Task: estimate the r²SCAN+rVV10 result for a Sn (110)/MgO2H2 (0001) junction.
Answer: closest atomic contact across the interface 2.78 Å and interface dipole 0.417 eV

Task: estimate the r²SCAN+rVV10 result for P63/mmc NbSe2(0001) on Pnma TlF3(010).
Answer: closest atomic contact across the interface 2.90 Å and interface dipole -1.84 eV

Q: What does r²SCAN+rVV10 give for Fm-3m Au(100) on Fddd Sc2S3(001)?
A: The closest atomic contact across the interface is 2.51 Å and the interface dipole is 0.757 eV.

Task: estimate the r²SCAN+rVV10 result for a Bi4Se3 (0001)/InF3 (01-12) junction.
Answer: closest atomic contact across the interface 2.28 Å and interface dipole -0.0457 eV